Simulation summary

[r2SCAN meta-GGA] ordered BeSiAs₀.₅P₁.₅ in C2, T/K = 300: cubic forces at classical thermal displacements percent of harmonic = 14, four phonon percent of heat carrying phonons scattering = 5, tunnelling percent of conductivity = 0.00
[r2SCAN meta-GGA] La₃ONS₂ in C2/m, T/K = 300: cubic forces at classical thermal displacements percent of harmonic = 15, four phonon percent of heat carrying phonons scattering = 7, tunnelling percent of conductivity = 4
[r2SCAN+U] rhombohedral perovskite LaNiO₃, T/K = 300: cubic forces at classical thermal displacements percent of harmonic = 19, four phonon percent of heat carrying phonons scattering = 12, tunnelling percent of conductivity = 16
[r2SCAN meta-GGA] half-Heusler ZrIrAs in F-43m, T/K = 600: cubic forces at classical thermal displacements percent of harmonic = 18, four phonon percent of heat carrying phonons scattering = 8, tunnelling percent of conductivity = 1
[r2SCAN meta-GGA] CuFe₂Rh₃S₈ in R3m, T/K = 600: cubic forces at classical thermal displacements percent of harmonic = 24, four phonon percent of heat carrying phonons scattering = 10, tunnelling percent of conductivity = 5
[r2SCAN+U] SrMo₂O₂(P₂O₇)₂ in P2₁/c, T/K = 600: cubic forces at classical thermal displacements percent of harmonic = 19, four phonon percent of heat carrying phonons scattering = 34, tunnelling percent of conductivity = 55
[r2SCAN meta-GGA] Ag2CdSiSe2S2 in Fmm2, at 300 K: cubic forces at classical thermal displacements percent of harmonic = 22, four phonon percent of heat carrying phonons scattering = 31, tunnelling percent of conductivity = 21
[r2SCAN meta-GGA] PbGa₂O₄ in Ama2, T/K = 300: cubic forces at classical thermal displacements percent of harmonic = 18, four phonon percent of heat carrying phonons scattering = 27, tunnelling percent of conductivity = 25
[r2SCAN+rVV10] YMgScSe₄ in Imma, T/K = 600: cubic forces at classical thermal displacements percent of harmonic = 28, four phonon percent of heat carrying phonons scattering = 15, tunnelling percent of conductivity = 8
[r2SCAN meta-GGA] SrSnSiO₅ in C2/c, T/K = 600: cubic forces at classical thermal displacements percent of harmonic = 20, four phonon percent of heat carrying phonons scattering = 21, tunnelling percent of conductivity = 35
[r2SCAN meta-GGA] V₅S₆ in P-31c, T/K = 300: cubic forces at classical thermal displacements percent of harmonic = 17, four phonon percent of heat carrying phonons scattering = 3
[r2SCAN meta-GGA] PdTiF₆ in R-3, T/K = 600: cubic forces at classical thermal displacements percent of harmonic = 29, four phonon percent of heat carrying phonons scattering = 31, tunnelling percent of conductivity = 21
[r2SCAN meta-GGA] MgNb₂O₆ in P2₁/c, T/K = 600: cubic forces at classical thermal displacements percent of harmonic = 20, four phonon percent of heat carrying phonons scattering = 9, tunnelling percent of conductivity = 29
[r2SCAN meta-GGA] CaMg₂S₃ in P-3m1, T/K = 300: cubic forces at classical thermal displacements percent of harmonic = 18, four phonon percent of heat carrying phonons scattering = 18, tunnelling percent of conductivity = 4
[r2SCAN meta-GGA] LaNiBi in F-43m, T/K = 600: cubic forces at classical thermal displacements percent of harmonic = 23, four phonon percent of heat carrying phonons scattering = 31, tunnelling percent of conductivity = 9
[r2SCAN+rVV10] Cd₂SnAs₄ in Pnma, T/K = 600: cubic forces at classical thermal displacements percent of harmonic = 27, four phonon percent of heat carrying phonons scattering = 24, tunnelling percent of conductivity = 13